Calculations on Hf3 S4 Se2 Sn1 Te2 (Cm) with LDA yield a density of states within about 0.4 eV of the Fermi energy of 0.218 states/eV per atom.
Calculations on a Pb dopant on a La site (Pb$_{\mathrm{La}}$) in LTO La$_{2}$NiO$_{4}$ (25% Pb) with MS0 yield a density of states within about 0.4 eV of the Fermi energy of 0.075 states/eV per atom, a spin polarization near the Fermi level of 99.54 %, a cell spin magnetic moment of 3 μ_B and a maximum local spin moment of 1.386 μ_B.